Computed values

Formula & Symmetry & Method & Result \\
\hline
ScPt7Si2 & I4/mmm & r2SCAN meta-GGA & ħω_p (intraband, unscreened) 4.15 eV; minimum principal-axis bare plasma energy ħω_p,min 3.56 eV; lowest bulk plasmon energy 17.73 eV; solar energy absorption of an opaque layer 42 %; luminous transmittance T_lum for a 10 nm thin film 17 %; hyperbolic bandwidth 0.00 eV \\
Ti5C4N & Immm & r2SCAN meta-GGA & ħω_p (intraband, unscreened) 4.48 eV; minimum principal-axis bare plasma energy ħω_p,min 3.95 eV; lowest bulk plasmon energy 12.10 eV; solar energy absorption of an opaque layer 52 %; luminous transmittance T_lum for a 10 nm thin film 28 %; hyperbolic bandwidth 0.00 eV \\
RhTi2Se6 & C2/m & r2SCAN+rVV10 & ħω_p (intraband, unscreened) 2.22 eV; minimum principal-axis bare plasma energy ħω_p,min 0.62 eV; lowest bulk plasmon energy 20.26 eV; solar energy absorption of an opaque layer 60 %; luminous transmittance T_lum for a 10 nm thin film 34 %; hyperbolic bandwidth 0.36 eV \\
Pt2TlSn & Pmmn & r2SCAN meta-GGA & ħω_p (intraband, unscreened) 6.36 eV; minimum principal-axis bare plasma energy ħω_p,min 4.93 eV; lowest bulk plasmon energy 11.69 eV; LSPR quality factor −ε′/ε″ (λ = 633 nm) 0.37; solar energy absorption of an opaque layer 34 %; luminous transmittance T_lum for a 10 nm thin film 30 % \\
Mn6Ga2N & P4/mmm & r2SCAN meta-GGA & ħω_p (intraband, unscreened) 3.97 eV; minimum principal-axis bare plasma energy ħω_p,min 3.47 eV; lowest bulk plasmon energy 14.82 eV; LSPR quality factor −ε′/ε″ (λ = 633 nm) 0.03; solar energy absorption of an opaque layer 45 %; luminous transmittance T_lum for a 10 nm thin film 34 % \\
CaSc3Fe & Pm-3m & r2SCAN meta-GGA & ħω_p (intraband, unscreened) 3.05 eV; lowest bulk plasmon energy 11.78 eV; LSPR quality factor −ε′/ε″ (λ = 633 nm) 0.05; solar energy absorption of an opaque layer 46 %; luminous transmittance T_lum for a 10 nm thin film 25 %; absorptive part ε2 of the interband dielectric function averaged from 800 to 2500 nm 25 \\
IrPtCu2 & R-3m & r2SCAN meta-GGA & ħω_p (intraband, unscreened) 6.29 eV; minimum principal-axis bare plasma energy ħω_p,min 3.93 eV; lowest bulk plasmon energy 16.16 eV; LSPR quality factor −ε′/ε″ (λ = 633 nm) 0.65; solar energy absorption of an opaque layer 28 %; luminous transmittance T_lum for a 10 nm thin film 22 % \\
Rh2FeSi & I4/mmm & r2SCAN meta-GGA & ħω_p (intraband, unscreened) 5.39 eV; minimum principal-axis bare plasma energy ħω_p,min 4.47 eV; lowest bulk plasmon energy 17.79 eV; solar energy absorption of an opaque layer 45 %; luminous transmittance T_lum for a 10 nm thin film 19 %; hyperbolic bandwidth 0.00 eV \\
ErCu4Al8 & I4/mmm & r2SCAN meta-GGA & ħω_p (intraband, unscreened) 4.49 eV; minimum principal-axis bare plasma energy ħω_p,min 4.42 eV; lowest bulk plasmon energy 16.40 eV; LSPR quality factor −ε′/ε″ (λ = 633 nm) 0.11; solar energy absorption of an opaque layer 32 %; luminous transmittance T_lum for a 10 nm thin film 12 % \\
Y3Ni4Zn7 & C2/m & r2SCAN meta-GGA & ħω_p (intraband, unscreened) 3.69 eV; minimum principal-axis bare plasma energy ħω_p,min 2.87 eV; lowest bulk plasmon energy 13.41 eV; LSPR quality factor −ε′/ε″ (λ = 633 nm) 0.37; solar energy absorption of an opaque layer 35 %; luminous transmittance T_lum for a 10 nm thin film 24 % \\
Bi3InTe4 & I4/mmm & r2SCAN+rVV10 & ħω_p (intraband, unscreened) 6.32 eV; minimum principal-axis bare plasma energy ħω_p,min 5.48 eV; lowest bulk plasmon energy 14.80 eV; LSPR quality factor −ε′/ε″ (λ = 633 nm) 0.65; solar energy absorption of an opaque layer 22 %; luminous transmittance T_lum for a 10 nm thin film 20 % \\
Zn3Ga2 & R-3m & r2SCAN meta-GGA & ħω_p (intraband, unscreened) 10.28 eV; minimum principal-axis bare plasma energy ħω_p,min 9.49 eV; lowest bulk plasmon energy 13.06 eV; LSPR quality factor −ε′/ε″ (λ = 633 nm) 2.3; solar energy absorption of an opaque layer 9 %; luminous transmittance T_lum for a 10 nm thin film 9 % \\
TiNi5Si & P4/mmm & r2SCAN meta-GGA & ħω_p (intraband, unscreened) 2.72 eV; minimum principal-axis bare plasma energy ħω_p,min 2.62 eV; lowest bulk plasmon energy 12.95 eV; solar energy absorption of an opaque layer 38 %; luminous transmittance T_lum for a 10 nm thin film 11 %; hyperbolic bandwidth 0.00 eV \\
FeGe2 & Fm-3m & r2SCAN meta-GGA & ħω_p (intraband, unscreened) 3.55 eV; lowest bulk plasmon energy 17.95 eV; solar energy absorption of an opaque layer 40 %; luminous transmittance T_lum for a 10 nm thin film 19 %; absorptive part ε2 of the interband dielectric function averaged from 800 to 2500 nm 46 \\
B2 TmMg & Pm-3m & r2SCAN meta-GGA & ħω_p (intraband, unscreened) 4.59 eV; lowest bulk plasmon energy 12.05 eV; LSPR quality factor −ε′/ε″ (λ = 633 nm) 0.27; solar energy absorption of an opaque layer 42 %; luminous transmittance T_lum for a 10 nm thin film 30 %; absorptive part ε2 of the interband dielectric function averaged from 800 to 2500 nm 19 \\
Y3Mg & P4/mmm & r2SCAN meta-GGA & ħω_p (intraband, unscreened) 2.36 eV; minimum principal-axis bare plasma energy ħω_p,min 2.11 eV; lowest bulk plasmon energy 11.69 eV; LSPR quality factor −ε′/ε″ (λ = 633 nm) 0.04; solar energy absorption of an opaque layer 45 %; luminous transmittance T_lum for a 10 nm thin film 30 % \\
Ce2Si7 & Cmmm & r2SCAN meta-GGA & ħω_p (intraband, unscreened) 3.97 eV; minimum principal-axis bare plasma energy ħω_p,min 3.62 eV; lowest bulk plasmon energy 16.42 eV; LSPR quality factor −ε′/ε″ (λ = 633 nm) 0.17; solar energy absorption of an opaque layer 33 %; luminous transmittance T_lum for a 10 nm thin film 12 % \\
NbV2Au2 & I4/mmm & r2SCAN meta-GGA & ħω_p (intraband, unscreened) 3.30 eV; lowest bulk plasmon energy 12.23 eV; solar energy absorption of an opaque layer 41 %; luminous transmittance T_lum for a 10 nm thin film 15 %; absorptive part ε2 of the interband dielectric function averaged from 800 to 2500 nm 40 \\
Zr2CO & R-3m & r2SCAN meta-GGA & ħω_p (intraband, unscreened) 5.86 eV; minimum principal-axis bare plasma energy ħω_p,min 3.50 eV; lowest bulk plasmon energy 9.37 eV; LSPR quality factor −ε′/ε″ (λ = 633 nm) 0.32; solar energy absorption of an opaque layer 33 %; luminous transmittance T_lum for a 10 nm thin film 40 % \\
Ba2Rh3AgSn4 & P-4m2 & r2SCAN meta-GGA & ħω_p (intraband, unscreened) 3.80 eV; minimum principal-axis bare plasma energy ħω_p,min 2.30 eV; lowest bulk plasmon energy 11.19 eV; LSPR quality factor −ε′/ε″ (λ = 633 nm) 0.64; solar energy absorption of an opaque layer 39 %; luminous transmittance T_lum for a 10 nm thin film 42 % \\
PdAu2Bi & P4/mmm & r2SCAN meta-GGA & ħω_p (intraband, unscreened) 6.17 eV; minimum principal-axis bare plasma energy ħω_p,min 5.69 eV; lowest bulk plasmon energy 11.72 eV; LSPR quality factor −ε′/ε″ (λ = 633 nm) 0.29; solar energy absorption of an opaque layer 35 %; luminous transmittance T_lum for a 10 nm thin film 21 % \\
Sr2IrSn6 & Amm2 & r2SCAN meta-GGA & ħω_p (intraband, unscreened) 4.05 eV; minimum principal-axis bare plasma energy ħω_p,min 1.72 eV; lowest bulk plasmon energy 12.48 eV; LSPR quality factor −ε′/ε″ (λ = 633 nm) 0.08; solar energy absorption of an opaque layer 42 %; luminous transmittance T_lum for a 10 nm thin film 32 % \\
ScCuIn & P-6m2 & r2SCAN meta-GGA & ħω_p (intraband, unscreened) 4.91 eV; minimum principal-axis bare plasma energy ħω_p,min 3.94 eV; lowest bulk plasmon energy 12.71 eV; LSPR quality factor −ε′/ε″ (λ = 633 nm) 0.44; solar energy absorption of an opaque layer 45 %; luminous transmittance T_lum for a 10 nm thin film 40 % \\
La2YIn & I4/mmm & r2SCAN meta-GGA & ħω_p (intraband, unscreened) 3.71 eV; minimum principal-axis bare plasma energy ħω_p,min 3.40 eV; lowest bulk plasmon energy 11.35 eV; LSPR quality factor −ε′/ε″ (λ = 633 nm) 0.28; solar energy absorption of an opaque layer 36 %; luminous transmittance T_lum for a 10 nm thin film 21 % \\